Calculated properties

r²SCAN run on hexagonal La2O3 (space group P-3m1), oxygen-site nitrogen (N_O), at the 1a Wyckoff position with 6 La + 6 O neighbours, average distance 2.94 Å (remark: the spin is unsure; this charge state isn't settled) finished: local moment on the N atom (charge +3, in its PAW sphere) = 0.88 μB, local moment on the N atom (charge +2, in its PAW sphere) = 0.48 μB, local moment on the N atom (charge 0, in its PAW sphere) = 0.55 μB
r²SCAN run on Al2MgO4 spinel (space group Fd-3m), oxygen-site nitrogen (N_O) (remark: the spin is unsure) finished: local moment on the N atom (charge +4, in its PAW sphere) = 0.45 μB, local moment on the N atom (charge +2, in its PAW sphere) = 0.54 μB, local moment on the N atom (charge +1, in its PAW sphere) = 1.04 μB, local moment on the N atom (charge 0, in its PAW sphere) = 0.51 μB
r²SCAN run on YAG (Y3Al5O12) (space group Ia-3d), N on O's site (remark: the spin is unsure) finished: local moment on the N atom (charge +1, in its PAW sphere) = 1.08 μB, local moment on the N atom (charge 0, in its PAW sphere) = 0.54 μB
r²SCAN run on alpha-TeO2 (space group P41212), interstitial N (remark: the spin is unsure; a lower state may be missing; this charge state isn't settled) finished: local moment on the N atom (charge 0, in its PAW sphere) = 0.38 μB